Calculated properties

According to r²SCAN, neutral Mg on the Ca site (MgCa) in ZnMgCaBa [F-43m] (32-site supercell) has a mean outward shift of the defect site's first shell of neighbours of -0.150 Å and a largest shift of a host atom of 0.196 Å.
According to r²SCAN, a neutral Ga vacancy (site 2 of 2) in Ga2B3N5 [Cm] (30-atom cell) has a mean outward shift of the defect site's first shell of neighbours of 0.046 Å and a largest shift of a host atom of 0.168 Å.